compound, symmetry, case, theory, result
Ti2CN, "Pmma, orthorhombic", (001) surface, the study of adsorption in BEEF-vdW (on RPBE's structures), Bayesian error estimate σ for the adsorption energy of hydrogen (BEEF-vdW) 0.14 eV
ordered Hf0.75Ti0.25N, "R-3m, rhombohedral", (01-18) surface, the study of adsorption in BEEF-vdW (on RPBE's structures), Bayesian error estimate σ for the adsorption energy of hydrogen (BEEF-vdW) 0.18 eV; Bayesian error estimate σ for the adsorption energy of nitrogen (BEEF-vdW) 0.43 eV; Bayesian error estimate (BEEF-vdW) for the difference in hydrogen and nitrogen adsorption energies 0.27 eV
Ti2CO, "P4/nmm, tetragonal", "(001) surface, slab: large", the study of adsorption in BEEF-vdW (on RPBE's structures), Bayesian error estimate σ for the adsorption energy of hydrogen (BEEF-vdW) 0.16 eV
nickel platinum boride (Ni7Pt2B8), "C2/m, monoclinic", "(001) surface, slab: large", the study of adsorption in BEEF-vdW (on RPBE's structures), Bayesian error estimate σ for the adsorption energy of hydrogen (BEEF-vdW) 0.09 eV; Bayesian error estimate σ for the adsorption energy of sulfur (BEEF-vdW) 0.15 eV; Bayesian error estimate (BEEF-vdW) for the difference in hydrogen and sulfur adsorption energies 0.08 eV
Ti2BN, "Cmcm, orthorhombic", "(010) surface, slab: large", the study of adsorption in BEEF-vdW (on RPBE's structures), Bayesian error estimate σ for the adsorption energy of hydrogen (BEEF-vdW) 0.09 eV
zirconium zinc antimonide (ZrZnSb2), "Pmmn, orthorhombic", "(001) surface, slab: large", the study of adsorption in BEEF-vdW (on RPBE's structures), Bayesian error estimate σ for the adsorption energy of hydrogen (BEEF-vdW) 0.13 eV; BEEF-vdW ensemble standard deviation of the OH adsorption energy 0.13 eV; standard deviation of E_ads(H) − E_ads(OH) over the BEEF-vdW ensemble 0.08 eV
W3Ti2SbAs9, "C2/m, monoclinic", "(001) surface, slab: large", the study of adsorption in BEEF-vdW (on RPBE's structures), Bayesian error estimate σ for the adsorption energy of hydrogen (BEEF-vdW) 0.12 eV; BEEF-vdW ensemble standard deviation of the CO adsorption energy 0.13 eV; standard deviation of E_ads(H) − E_ads(CO) over the BEEF-vdW ensemble 0.11 eV
α-Sn3Co, -, (100) surface, the study of adsorption in BEEF-vdW (on RPBE's structures), Bayesian error estimate σ for the adsorption energy of hydrogen (BEEF-vdW) 0.07 eV; Bayesian error estimate σ for the adsorption energy of sulfur (BEEF-vdW) 0.22 eV; Bayesian error estimate (BEEF-vdW) for the difference in hydrogen and sulfur adsorption energies 0.21 eV
iron aluminum germanide (Fe2AlGe), "Fm-3m, cubic", (110) surface, the study of adsorption in BEEF-vdW (on RPBE's structures), Bayesian error estimate σ for the adsorption energy of hydrogen (BEEF-vdW) 0.11 eV; Bayesian error estimate σ for the adsorption energy of nitrogen (BEEF-vdW) 0.34 eV; Bayesian error estimate (BEEF-vdW) for the difference in hydrogen and nitrogen adsorption energies 0.26 eV
intermetallic Zr4Ru3Ag2, "I4/mmm, tetragonal", "(001) surface, slab: large", the study of adsorption in BEEF-vdW (on RPBE's structures), Bayesian error estimate σ for the adsorption energy of hydrogen (BEEF-vdW) 0.11 eV; BEEF-vdW ensemble standard deviation of the CO adsorption energy 0.22 eV; standard deviation of E_ads(H) − E_ads(CO) over the BEEF-vdW ensemble 0.12 eV
intermetallic Sm3Pd3Ga8, "Immm, orthorhombic", (001) surface, the study of adsorption in BEEF-vdW (on RPBE's structures), Bayesian error estimate σ for the adsorption energy of hydrogen (BEEF-vdW) 0.07 eV
Pd6Pb2B, Fm-3m, "(111) surface, slab: large", the study of adsorption in BEEF-vdW (on RPBE's structures), Bayesian error estimate σ for the adsorption energy of hydrogen (BEEF-vdW) 0.12 eV; Bayesian error estimate σ for the adsorption energy of sulfur (BEEF-vdW) 0.14 eV; Bayesian error estimate (BEEF-vdW) for the difference in hydrogen and sulfur adsorption energies 0.10 eV
intermetallic YAgSn2, "P4/mmm, tetragonal", "(111) surface, slab: large", the study of adsorption in BEEF-vdW (on RPBE's structures), Bayesian error estimate σ for the adsorption energy of hydrogen (BEEF-vdW) 0.11 eV; BEEF-vdW ensemble standard deviation of the CO adsorption energy 0.12 eV; standard deviation of E_ads(H) − E_ads(CO) over the BEEF-vdW ensemble 0.12 eV
titanium tantalum carbide (Ti5TaC3), "C2/m, monoclinic", (010) surface, the study of adsorption in BEEF-vdW (on RPBE's structures), Bayesian error estimate σ for the adsorption energy of hydrogen (BEEF-vdW) 0.10 eV
Ti2Ta3Ni13Te2, P-4m2, (001) surface, the study of adsorption in BEEF-vdW (on RPBE's structures), Bayesian error estimate σ for the adsorption energy of hydrogen (BEEF-vdW) 0.09 eV; Bayesian error estimate σ for the adsorption energy of sulfur (BEEF-vdW) 0.16 eV; Bayesian error estimate (BEEF-vdW) for the difference in hydrogen and sulfur adsorption energies 0.18 eV
Co2MnGe, Fm-3m, "(110) surface, slab: large", the study of adsorption in BEEF-vdW (on RPBE's structures), Bayesian error estimate σ for the adsorption energy of hydrogen (BEEF-vdW) 0.08 eV; Bayesian error estimate σ for the adsorption energy of nitrogen (BEEF-vdW) 0.29 eV; Bayesian error estimate (BEEF-vdW) for the difference in hydrogen and nitrogen adsorption energies 0.24 eV
intermetallic Nb3Pd2Pt6Au, "C2/m, monoclinic", "(001) surface, slab: large", the study of adsorption in BEEF-vdW (on RPBE's structures), Bayesian error estimate σ for the adsorption energy of hydrogen (BEEF-vdW) 0.09 eV; BEEF-vdW ensemble standard deviation of the OH adsorption energy 0.15 eV; standard deviation of E_ads(H) − E_ads(OH) over the BEEF-vdW ensemble 0.17 eV
Pt4SnSb3, P63/mmc, "(10-10) surface, slab: large", the study of adsorption in BEEF-vdW (on RPBE's structures), Bayesian error estimate σ for the adsorption energy of hydrogen (BEEF-vdW) 0.14 eV; BEEF-vdW ensemble standard deviation of the CO adsorption energy 0.15 eV; standard deviation of E_ads(H) − E_ads(CO) over the BEEF-vdW ensemble 0.09 eV
intermetallic BaPtSn, "P2_13, cubic", (110) surface, the study of adsorption in BEEF-vdW (on RPBE's structures), Bayesian error estimate σ for the adsorption energy of hydrogen (BEEF-vdW) 0.09 eV; BEEF-vdW ensemble standard deviation of the CO adsorption energy 0.19 eV; standard deviation of E_ads(H) − E_ads(CO) over the BEEF-vdW ensemble 0.13 eV
palladium germanide (Pd8Ge), "I4/mmm, tetragonal", (301) surface, the study of adsorption in BEEF-vdW (on RPBE's structures), Bayesian error estimate σ for the adsorption energy of hydrogen (BEEF-vdW) 0.09 eV; Bayesian error estimate σ for the adsorption energy of sulfur (BEEF-vdW) 0.22 eV; Bayesian error estimate (BEEF-vdW) for the difference in hydrogen and sulfur adsorption energies 0.17 eV
intermetallic Pt3Al, "Pm-3m, cubic", (111) surface, the study of adsorption in BEEF-vdW (on RPBE's structures), Bayesian error estimate σ for the adsorption energy of hydrogen (BEEF-vdW) 0.09 eV; BEEF-vdW ensemble standard deviation of the OH adsorption energy 0.28 eV; standard deviation of E_ads(H) − E_ads(OH) over the BEEF-vdW ensemble 0.33 eV
B2 RuSi, -, "(110) surface, slab: large", the study of adsorption in BEEF-vdW (on RPBE's structures), Bayesian error estimate σ for the adsorption energy of hydrogen (BEEF-vdW) 0.11 eV
titanium tantalum silicide (Ti3TaSi4), "Pm, monoclinic", "(210) surface, slab: large", the study of adsorption in BEEF-vdW (on RPBE's structures), Bayesian error estimate σ for the adsorption energy of hydrogen (BEEF-vdW) 0.06 eV
ScTa2C3, Immm, "(010) surface, slab: large", the study of adsorption in BEEF-vdW (on RPBE's structures), Bayesian error estimate σ for the adsorption energy of hydrogen (BEEF-vdW) 0.08 eV